First-principles data

Formula & Space group & System & Method & Result \\
\hline
Pd$_5$SnSe$_2$ & - & neutral Se-on-Sn antisite in a sheet, 32-atom cell & rev-vdW-DF2 & work function 4.8 eV \\
ScAu2Al & Fm-3m & (110) surface, 9.2 Å film & r2SCAN+D3(BJ) & density of states within about 0.2 eV of the Fermi level 0.452 states/eV per atom \\
Ti$_2$Cu$_3$Al & #194 & neutral Al-on-Ti antisite, 36-atom cell, from the pure elements & DFT (r2SCAN) & formation energy 0.1 eV \\
Sr$_2$RhAuN & #123 & - & DFT-PBEsol & volume 21 Å³ per atom \\
RhCo$_5$Pt$_2$ & #139 & - & r2SCAN+rVV10 & density of states within about 0.4 eV of the Fermi level 0.835 states/eV per atom; spin polarisation near the Fermi level -66.74 %; largest spin moment on one atom 2.171 μB \\
TiMo$_5$Pt$_2$ & #115 & neutral vacant Ti site, 32-atom cell, from the pure elements & DFT-PBEsol & formation energy 3.4 eV \\
InAl$_5$PAs$_5$ & #1 & - & DFT-PBEsol & calculated widest gap near the Fermi level 1.346 eV; calculated gap between filled and empty levels 1.346 eV \\
CdCoC2O6 & R-3 & Cl substituting for O, 1 in 24 & hybrid DFT (HSE06) & calculated gap between filled and empty levels 1.708 eV; net spin moment of the cell 11 μB; largest spin moment on one atom 2.741 μB \\